r²SCAN+rVV10 gives RbTl2CaCl5 [No. 71] an electron effective mass me* along the a direction of 1.3 m_e, an electron effective mass me* along the c direction of 1.7 m_e and a me*[010] of 1.7 m_e.
DFT-r2SCAN predicts that VCrSi4 [No. 3] has an average Bader volume of V of 9.4 Å³, an average Bader volume of Cr of 10.1 Å³ and an average Bader volume of Si of 13.2 Å³.
DFT-r2SCAN gives MgScNb2N4 [No. 10] a 3d-projected electron count per Sc site in the occupied bands of 1.6, a normalized first moment of the occupied Sc 3d projected density of states about EF of -4.30 eV, a 4d-projected electron count per Nb site in the occupied bands of 3.3, a normalized first moment of the occupied Nb 4d projected density of states about EF of -4.31 eV, a 2p-projected electron count per N site in the occupied bands of 4.3 and a normalized first moment of the occupied N 2p projected density of states about EF of -4.88 eV.
r²SCAN+rVV10 shifted to the HSE06 gap gives NaInSn2F8 [P2/m] a refractive index at 589 nm for light polarized at 3° to a of 1.70, a b-axis refractive index at 589 nm of 1.75 and a refractive index at 589 nm approximately along c* of 1.78.
DFT-r2SCAN gives Fe2Co2Pt3 [Cmmm] an absorption cross section per unit volume of a small sphere in water from 400 to 700 nm of 11 μm²/μm³ and an absorption cross section per unit volume of a small sphere in water from 700 to 1350 nm of 3.8 μm²/μm³.
DFT-r2SCAN predicts that D022 TaNi3 has a modulus of elasticity in shear of 104 GPa, an E of 274 GPa, a Poisson ratio of 0.31, a density ρ of 12.3 g/cm^3, a bulk modulus of elasticity of 244 GPa and an elastic anisotropy (universal index) of 0.59.
DFT-r2SCAN predicts that BaNi2S3 [No. 92] has a single-crystal elastic constant C11 of 76.0 GPa, a single-crystal elastic constant C12 of 62.6 GPa, a single-crystal elastic constant C13 of 36.3 GPa, a single-crystal elastic constant C33 of 104 GPa, a single-crystal elastic constant C44 of 12.1 GPa and a single-crystal elastic constant C66 of 6.3 GPa.
DFT-r2SCAN gives Ag4ZnIn [No. 12] a bulk modulus K of 93 GPa.
r²SCAN shifted to the HSE06 gap + SOC predicts that CsTlAg2I4 [No. 23] has a refractive index along the a axis at 589 nm of 2.35, a b-axis refractive index at 589 nm of 2.28 and a c-axis refractive index at 589 nm of 2.18.
r²SCAN+U gives MgZnNiMnTi4O12 [P1] a modulus of elasticity in shear of 79.8 GPa, an E of 209 GPa, a Poisson ratio of 0.31, a density ρ of 4.68 g/cm^3, a bulk modulus of elasticity of 183 GPa and an elastic anisotropy (universal index) of 0.36.
DFT-r2SCAN predicts that LaAuZn4 [Cmcm] has an interband contribution to ε2 at 0.5 eV of 130, an interband contribution to ε2 at 0.75 eV of 70, an interband contribution to ε2 at 1 eV of 46, an interband contribution to ε2 at 1.25 eV of 42, an interband contribution to ε2 at 1.5 eV of 26 and an interband contribution to ε2 at 2 eV of 13.
DFT-r2SCAN gives CaNbO3 [No. 161] a bulk modulus of elasticity of 153 GPa.